First-principles data

r2SCAN+rVV10 predicts that the 2D heterostructure PtS₂/HfSeS has an areal binding energy of 14.1 meV Å⁻², an interlayer separation of 3.34 Å and an interface dipole potential step of 0.00986 eV.

r2SCAN+rVV10 gives the cubic LaZn(110)/hexagonal GaN(112̄0) interface (remark: this method failed a lab check: work of separation) a work of separation of 2.03 J/m2.

HSE06 + spin-orbit coupling gives an In₀.₂₅Ga₀.₇₅As₀.₃₇₅Sb₀.₆₂₅/InAs₀.₆₈₇₅Sb₀.₃₁₂₅ heterostructure (substrate: InAs₀.₆₈₇₅Sb₀.₃₁₂₅(001)) (remark: a layer has next to no gap) an Ec(InAs₀.₆₈₇₅Sb₀.₃₁₂₅) - Ec(In₀.₂₅Ga₀.₇₅As₀.₃₇₅Sb₀.₆₂₅) of -0.271 eV, an Ev(In₀.₂₅Ga₀.₇₅As₀.₃₇₅Sb₀.₆₂₅) - Ev(InAs₀.₆₈₇₅Sb₀.₃₁₂₅) of 0.223 eV and a computed band gap Eg of In₀.₂₅Ga₀.₇₅As₀.₃₇₅Sb₀.₆₂₅ of 0.0524 eV.

r2SCAN+rVV10 gives C2/c ZrMo2O8(001) on F-43m GaAs(110) a work of separation of 0.519 J/m2, a minimum interfacial distance of 1.99 Å and an interfacial dipole energy of 0.0560 eV.

r2SCAN+rVV10 gives P6/mmm NdGa2(10-11) on R-3m TlSbTe2(0001) (remark: this method failed a lab check: work of separation) a work of separation of 0.572 J/m2.

r2SCAN+rVV10 gives the cubic Al(111)/orthorhombic Ca₂Sn(100) interface a minimum interfacial distance of 2.81 Å and an interfacial dipole energy of 1.70 eV.

r2SCAN+rVV10 with HSE06 band edges predicts that P4/nmm CaHBr(001) on Pnma YScO3(001) has an Ev(CaHBr) - Ev(YScO₃) of -0.627 eV and an Ec(CaHBr) - Ec(YScO₃) of -1.78 eV.

r2SCAN+rVV10 with HSE06 band edges predicts that a cubic MgPd(100)/tetragonal Ba₂OTe(001) Schottky contact (remark: this method failed a lab check: a barrier's change between two metals on one substrate) has a Schottky barrier to the conduction band of 0.164 eV and a Schottky barrier to the valence band of 2.25 eV.

r2SCAN+rVV10 gives I41/amd HfSiO4(101) on P42/mnm MgF2(110), fit 3 a work of separation of 0.750 J/m2, a minimum interfacial distance of 2.08 Å and an interfacial dipole energy of -0.770 eV.

r2SCAN+rVV10 gives the cubic InAs(110)/cubic SrZrO₃(110) interface a work of separation of 1.26 J/m2, a minimum interfacial distance of 2.13 Å and an interfacial dipole energy of 1.05 eV.

HSE06 + spin-orbit coupling predicts that a Cd₀.₂₅Mg₀.₇₅S₀.₉₃₇₅Se₀.₀₆₂₅/GaAs heterostructure (substrate: Ge(110)) (remark: this method failed a lab check: barrier for electrons) has an Ec(GaAs) - Ec(Cd₀.₂₅Mg₀.₇₅S₀.₉₃₇₅Se₀.₀₆₂₅) of -0.178 eV.

r2SCAN+rVV10 with HSE06 band edges gives an orthorhombic PtSi(101)/rhombohedral GaGeTe(0001) Schottky contact (remark: this method failed a lab check: a barrier's change between two metals on one substrate) a Schottky barrier to the conduction band of 0.367 eV and a Schottky barrier to the valence band of 0.437 eV.

r2SCAN+rVV10 gives Im-3m Fe(100) on Fm-3m Ba2MgWO6(100) (remark: this method failed a lab check: work of separation) a work of separation of 2.86 J/m2.

r2SCAN+rVV10 predicts that Im-3m V(110) on F-43m BN(110) (remark: this method failed a lab check: work of separation) has a work of separation of 4.04 J/m2.

r2SCAN+rVV10 predicts that the cubic La₂Zr₂O₇(110)/orthorhombic CaZrO₃(100) interface has a work of separation of 1.10 J/m2, a minimum interfacial distance of 2.11 Å and an interfacial dipole energy of -0.266 eV.

r2SCAN+rVV10 with HSE06 band edges gives the orthorhombic BiNbO₄(010)/hexagonal MoSe₂(0001) interface an Ev(BiNbO₄) - Ev(MoSe₂) of -0.612 eV and an Ec(BiNbO₄) - Ec(MoSe₂) of 2.13 eV.